Simulation summary

## orthorhombic SnHfS₂Te₂ [Imma]
rev-vdW-DF2 results
ΘD (elastic): 184.6 K

## monoclinic Sn₄Cu₂Ag [C2/m]
PBEsol results
ΘD (elastic): 195.4 K